Calculated properties

Compound  Symmetry  System  Theory  Remark  Result
TiSi3C4  P3m1  -  MACE-MPA-0 (machine-learned potential)  -  formation energy -0.2 eV/atom
cesium hydrogen sulfide  No. 87  Sb-for-S substitution, 1 in 8  HSE06 hybrid DFT  -  net spin magnetisation per cell 1 Bohr magnetons; highest spin moment of any atom 0.552 Bohr magnetons
(111) cubic Pu₃Ga surface  -  10.3 Å film  EV93  not the ground state  magnetization M 4.4 μ_B/atom
AgCu₂I₄  No. 82  Br-for-I substitution, 1 in 20  r2SCAN meta-GGA  -  energy of substitution -0.2 eV
CuB₂SnO₆  No. 2  F-for-O substitution (site 1 of 3), 1 in 18  r2SCAN+rVV10  -  net spin magnetisation per cell 2 Bohr magnetons; highest spin moment of any atom 0.548 Bohr magnetons
Mg3Ga2Al  Ibam  (010) surface, 7.1 Å film  r2SCAN meta-GGA  -  surface energy σ 0.7 J/m^2
iron trifluoride  No. 141  Ru-for-Fe substitution, 1 in 8  HSE12s  -  calculated ε(lowest unoccupied) − ε(highest occupied) 3.188 eV; net spin magnetisation per cell 4 Bohr magnetons; highest spin moment of any atom 4.370 Bohr magnetons
Ta₃Ti₂V₂C₇  No. 166  F-for-C substitution (next to 6 Ta), 4.76% F  DFT (PBEsol)  -  electronic DOS in a window of about ±0.4 eV centered on the Fermi energy 0.332 states/eV per atom
(101̄0) UCoAl surface  No. 189  5.6 Å film  DFT (PBEsol)  -  spin polarization near E_F 59.31 %
W₂Mo₃S₄Se₆  No. 8  neutral Se-on-W antisite (next to 2 S and 4 Se), 30-atom cell, from the pure elements  r2SCAN+D3(BJ)  -  E_form 5.3 eV
(010) Zr₂IrZn surface  No. 11  4.3 Å film  DFT (PBEsol)  -  electronic DOS in a window of about ±0.2 eV centered on the Fermi energy 0.906 states/eV per atom
Cr3Si-type Ti₃Pt  -  Mo-for-Pt substitution, 1 in 8  r2SCAN meta-GGA  -  energy of substitution 3.1 eV
K2MgSnTe4  I-42m  (100) surface, 12.8 Å film  HSE06 hybrid DFT  -  electron affinity χ 3.9 eV
Ru₆Al₅P  No. 12  Ga-for-Al substitution (site 2 of 3), 1 in 10  HSE06 hybrid DFT  doubtful: it includes the strain energy of another functional's geometry  energy of substitution 0.9 eV
SnGe2As4  P-42m  -  HSE06 hybrid DFT  -  calculated largest E_g near the Fermi energy 0.581 eV; calculated ε(lowest unoccupied) − ε(highest occupied) 0.581 eV
YbZn₁₁  No. 141  -  HSE06 hybrid DFT  doubtful: it includes the strain energy of another functional's geometry  formation energy -0.2 eV/atom